{"compound": "tetragonal GeS2", "space_group": "P4_12_12", "method": "PBEsol0", "calculated smallest direct gap [eV]": 4.054}